Q: What does RPBE on r2SCAN+rVV10 geometries give for one Cd atom on free-standing monolayer 1T-HfSe2 with two Se vacancies, one in each face and as close as they can be (remark: the same calculation in r2SCAN+rVV10 missed its lab check; the empty opening is metastable)?
A: The binding energy (at its deepest site, against the free atom, positive if bound) is 0.47 eV, the energy relative to the free atom (at the transition state for passing through) is 1.01 eV, the energy relative to an adatom on the pristine sheet (at its deepest site) is -0.63 eV and the energy relative to an adatom on the pristine sheet (at the transition state for passing through) is 0.85 eV.

Task: estimate the LDA + Kubo-Greenwood on PBEsol geometries result for W<sub>48</sub>Si<sub>12</sub>C<sub>40</sub> in amorphous form (melt-quenched, atoms at rest) (remark: the same calculation in r2SCAN missed its lab check on glasses; some light atoms bonded to each other; a learned potential made the glass).
Answer: residual resistivity 176 μΩ cm